DFT results

[r2SCAN] TaRhAl2 [P4/mmm]: plasma frequency ω_p = 4.67 eV, RMS Fermi velocity = 6.51 ×10⁵ m/s, ρ·λ = 15.9 ×10⁻¹⁶ Ω m², smallest intraband plasma frequency = 4.46 eV, Drude plasma energy (maximum over directions) = 4.77 eV, ρλ product along the best axis = 15.3 ×10⁻¹⁶ Ω m²
[r2SCAN+rVV10] UBr₂Cl [Cmcm]: in-plane conduction-band effective mass = 0.50 mₑ, electron effective mass for density of states calculations = 0.52 mₑ, N_C (300 K) = 9.5e+18 cm⁻³, gap to the next-higher conduction band in the same spin channel = 0.17 eV, energy separation to the opposite-spin conduction band minimum = 0.72 eV, hole effective mass m_h* = 2.1 mₑ
[HSE06] In₂PrRbBr₆ [R3] (remark: 4f levels left out): calculated min. direct gap = 4.03 eV
[r2SCAN+rVV10] CuMnP2Se6 [C2]: log-log slope of magnetic moment versus volume = 0.39, bulk modulus of elasticity = 23.3 GPa
[r2SCAN+U] magnesium ferrite [Cmcm]: second-order elastic constant C44 = 113 GPa, second-order elastic constant C55 = 32.6 GPa, second-order elastic constant C66 = 69.9 GPa
[HSE06] GeP₇ [P2₁/c]: calculated bandgap energy = 1.1 eV
[r2SCAN] Y2InSn2 [P4/mbm]: unscreened intraband plasma energy = 3.50 eV, lowest plasmon energy = 13.39 eV, total solar absorptance of an opaque surface = 43 %, T_vis of a 10 nm film = 20 %, width of the hyperbolic frequency range = 0.00 eV, average interband contribution to Im(ε) in the 800–2500 nm range = 34
[r2SCAN] CsPr(SO4)2 [Pnna] (remark: 4f levels left out): linear pressure coefficient of E_g = 57.6 meV/GPa, calculated slope of E_g versus the natural logarithm of volume = -1.64 eV, calculated volume deformation potential of the minimum direct band gap = -1.64 eV, bulk modulus of elasticity = 28.5 GPa
[r2SCAN+rVV10] GaInSr₂Se₅ [Cmc2₁]: per-atom electron population of the occupied Se(4p) states = 4.9, occupied Se 4p band center relative to the valence band maximum = -1.76 eV
[r2SCAN] Zn₄Cu₈Ba [I4/mmm]: ε′(633 nm) = -17, imaginary permittivity ε″ at 633 nm = 13
[r2SCAN] PrFeSi2 [Cmcm]: ρλ figure of merit along the worst transport axis = 40.7 ×10⁻¹⁶ Ω m²
[r2SCAN] ZnIrCoHf [F4̄3m]: B_0 = 180 GPa
[r2SCAN] In₂Rh₄NiFe [P4/mmm]: heat of formation = -0.3 eV atom⁻¹
[r2SCAN] Al₅CuIrLa [Imm2]: ε′(633 nm) = -0.32, imaginary permittivity ε″ at 633 nm = 25
[r2SCAN+U] MnNiP₂O₇ [C2]: shear elastic modulus = 57.6 GPa, Young's modulus = 152 GPa, lateral contraction ratio ν = 0.32, calculated density = 3.97 g/cm³, bulk modulus of elasticity = 135 GPa, universal anisotropic index = 0.96
[r2SCAN+rVV10] Cd₄Te₃Se [Pmm2]: V_zz at the Se nucleus = 3.46 ×10²¹ V/m², quadrupole asymmetry parameter for selenium = 0.89